Calculated properties

Hf6AlSiC4 (P-6m2) was studied in PBEsol, where its D_calc equals 11.13 g cm⁻³, its average nearest-neighbor distance ⟨dNN⟩ equals 2.352 angstrom, its lattice parameter a equals 3.262 angstrom, its cell length c equals 19.00 angstrom and its d_avg (Hf site to first-shell neighbours) equals 2.275 angstrom.
Within AM05, W4BS (I-4m2) is found to have a DOS within ~0.2 eV of EF of 0.610 states/eV per atom.
Within PET-OMAD-S (machine-learned potential), BaSrZrNbO6 (P4mm) (-2.4% (100) biaxial strain) is found to have a mean atomic volume of 13 Å3/atom.
YZnGaO4 (R3m) (+1.6% biaxial strain in the (10-10) plane) was studied in BLYP (remark: doubtful), where its directional harmonic mean hole mass ⟨1/mh*⟩⁻¹ equals 1.721 m0.
Ca3PCl3 (Pm-3m) (+1.2% shear strain between [110] and [001]) was studied in PBEsol (remark: without LO-TO splitting), where its top zone-centre optical mode equals 277 cm^-1.
CoNiO3 (R-3) (-1.5% (0001) biaxial strain) was studied in PBEsol, where its DOS within ~0.2 eV of EF equals 0.435 states/eV per atom, its spin polarisation of the electronic states near the Fermi level equals 79.35 %, its largest atomic spin magnetic moment equals 0.743 Bohr magnetons, its strain energy equals 5.232 meV atom⁻¹ and its mean biaxial stress (tension positive) equals -6.273 GPa.
TaCo2 (Fd-3m) was studied in r2SCAN, where its magnetic moment equals 1.0 μ_B/atom.
Within MACE-MPA-0 (machine-learned potential), Cd2Mn2O7 (Fd-3m) is found to have a polycrystalline longitudinal sound velocity of 5.855 km s⁻¹, a polycrystalline transverse sound velocity of 3.059 km s⁻¹ and an elastic-constant Debye temperature TD of 452.2 K.